PrNiHgH2 (space group P63/mmc) by r2SCAN → volume 14.3 Å3/atom